{"formula": "orthorhombic antipolar ZrO2 (space group No. 61, Pbca) containing barium on 6.25% of its cation sites and charge-balancing oxygen vacancies on 3.12% of its O sites", "case": "on a (111) polar-phase template at 0% epitaxial strain, in its own energetically favored orientation, one Zr30Ba2O62 quasirandom configuration", "xc": "HSE06 on r2SCAN+rVV10 geometries", "remark": "not checked against measurements", "highest filled level relative to the polar Pca21 film's (aligned at the anions) [eV]": -0.11, "lowest empty level relative to the polar Pca21 film's (aligned at the anions) [eV]": -0.01}
{"formula": "single interstitial Mo atom in a-WO3", "case": "charge state +6, averaged over the lowest-energy site in each cell", "xc": "r²SCAN", "remark": "a learned potential made the glass", "Bader charge of Mo [e]": 2.80, "net spin moment [μB]": 0.0}
{"formula": "short-circuited IrAl/KNbO3/IrAl (001) heterostructure with Ir-terminated IrAl and with KNbO3 in the tetragonal P4mm phase", "case": "N = 16 cation planes, terminations NbO2 (bottom) and KO (top), IrAl electrodes, CsCl structure, in-plane lattice set by the film, sharp interfaces, single domain, P toward the top interface", "xc": "PBEsol on r2SCAN+rVV10 geometries", "remark": "not checked against measurements; the electrode is strained by up to 6.1%; sensitive to the k-mesh; carriers spilled into the film in r2SCAN+rVV10, so barriers and fields reflect a pinned band edge, not the interface", "out-of-plane electric field in the film (negative if it opposes the polarization) [MV/cm]": -1.2}
{"formula": "amorphous In-Zn oxide (In:Zn = 1:3)", "case": "In atom (bonded to 4 O and 1 H; to 5 O without the defect; 1.87 Å from the defect) at an O vacancy holding two H (charge 0; as two H on metals; the missing O was bonded to 3 In and 1 Zn; nearest metals In at 1.7 Å, Zn at 2.3 Å, In at 2.4 Å, In at 2.7 Å and In at 3.6 Å)", "xc": "LAK on r2SCAN geometries", "remark": "such values missed their lab check, which had only other elements; a learned potential made the glass; the sign means little, as η is near 1", "quadrupole coupling C_Q of ¹¹⁵In [MHz]": -236}
{"formula": "gaseous Nb(tBu)F4⁺", "case": "doublet, cation of: (tert-butyl)tetrafluoroniobium", "xc": "ωB97X-D3(BJ)", "remark": "the ion is at best metastable", "lowest Hirshfeld spin population on one F atom": 0.01, "highest Hirshfeld spin population on one F atom": 0.04}
{"formula": "OH-terminated amorphous SiO2 (4.1 OH nm⁻²)", "case": "band of the C-C stretch of CH3 bonded to C (mixed with the N-C stretch of CH2 bonded to C and N; rock of CH3 bonded to C; the lower in wavenumber of 2 such; one mode per cell) at the reacting site before the step O-H* + O-Hf(NEtMe)3* → (O)2Hf(NEtMe)2* + HNEtMe (earlier: Hf(NEtMe)4 binds at O-H and loses NEtMe as HNEtMe), 1.5 nm² per periodic cell", "xc": "rev-vdW-DF2", "remark": "one small patch, and a learned potential made the glass", "mean length of the stretching bonds [Å]": 1.530}
{"formula": "amorphous In-Ga oxide (In:Ga = 1:1)", "case": "Ga atom (neighbours O at 1.84, 1.90 and 1.91 Å; nearest metal In at 3.06 Å; 2.83 Å from the defect) with the most spin in its sphere at an O vacancy holding one H (charge 0; as H on metal; the missing O was bonded to 1 In and 2 Ga; nearest metals Ga at 1.8 Å, In at 2.1 Å, Ga at 2.8 Å, In at 3.5 Å and Ga at 3.7 Å)", "xc": "LAK on r2SCAN geometries", "remark": "a learned potential made the glass; it may ionize in a larger cell; this form is never the stable one in HSE06", "net s spin on the atom (in its PAW sphere) [electrons]": 0.189, "net p spin on the atom (in its PAW sphere) [electrons]": 0.131, "net d spin on the atom (in its PAW sphere) [electrons]": -0.006}
{"formula": "vacuum-separated HfO2 (100) slab containing 6 cation planes and constructed from the non-centrosymmetric orthorhombic structure (space group Pca2_1)", "case": "spontaneous polarization along c, 1×2 cell, bare surfaces, co-doped with 1 La (on Hf) and 1 F (on O) per 51 Å², dopants in the outermost cation plane", "xc": "r2SCAN+rVV10", "remark": "not checked against measurements; the doped film is only metastable; the k-mesh can miss a band edge", "ionisation energy (face near the dopants) [eV]": 6.66, "ionisation energy (far face) [eV]": 7.67, "electron affinity (face near the dopants) [eV]": 2.36, "electron affinity (far face) [eV]": 3.37, "calculated band gap (counting any surface states) [eV]": 4.30}
{"formula": "rupture of the silicon–oxygen bond of the low-k organosilicate model compound Si(CH3)2(OH)-OSi(OH)3 by the combined action of H3PO4 and H3O⁺ in an aqueous medium", "case": "3 additional explicit water molecules, 1 M preassociated etchant, associative pathway", "xc": "ωB97M-V/SMD//B3LYP-D4", "remark": "this method missed its lab check", "gas-phase electronic part of the Gibbs energy barrier at 25 °C [kJ/mol]": 27.3, "continuum solvation part of the Gibbs energy barrier at 25 °C [kJ/mol]": 0.8, "zero-point part of the Gibbs energy barrier at 25 °C [kJ/mol]": 9.5, "thermal enthalpy part of the Gibbs energy barrier at 25 °C [kJ/mol]": -1.9, "entropic (-TΔS) part of the Gibbs energy barrier at 25 °C [kJ/mol]": 61.8}
{"formula": "wurtzite AlN carrying Ca on the cation sublattice at 2.08% site occupancy and O on the anion sublattice at 2.08% site occupancy", "case": "zero stress, single Al47CaN47O SQS, homogeneous polarization switching via the nonpolar h-BN-like phase", "xc": "HSE06 on r2SCAN+rVV10 geometries", "calculated band gap (at the transition state) [eV]": 4.53}
{"formula": "polar orthorhombic HfO2 (space group Pca2_1) with 12.5% of the cations replaced by Y and 6.25% by Mo", "case": "0 GPa, one Hf26Y4Mo2O64 quasirandom supercell, spatially uniform +P to −P switching, cross-plane oxygen motion through Pbcm", "xc": "r2SCAN+rVV10", "volume per cation site (at the transition state) [Å³]": 32.94, "calculated band gap (at the transition state) [eV]": 1.44}
{"formula": "vacuum-separated Hf0.5Zr0.5O2 (011) slab containing 8 cation planes and constructed from the non-centrosymmetric orthorhombic structure (space group Pca2_1)", "case": "peroxo species formed by adding 3 O to each surface of a 37 Å² cell, c-axis polarization, Hf and Zr occupying alternate cation planes", "xc": "r2SCAN+rVV10", "remark": "not checked against measurements; includes the effect of the field from its faces' net charge; the bare film is only metastable", "energy change from the bare film (per O added as a peroxide, taking up O2, negative if favorable) [eV]": 0.362}